DFT results

At the r2SCAN on HSE06 geometries level, a defect pair of La replacing Hf and Nb replacing Hf (La_Hf–Nb_Hf) in baddeleyite-type hafnium oxide (charge +1, spin 1/2, about C1 symmetry, nucleus: Hf with 7 O at 2.02 to 2.22 Å, 2.22 Å from the atom with the most spin) (remark: the isotropic part lacks core polarization) shows an isotropic ¹⁷⁷Hf hyperfine coupling a of -8.04 MHz and an axial ¹⁷⁷Hf hyperfine coupling b (A∥ = a + 2b) of -0.39 MHz.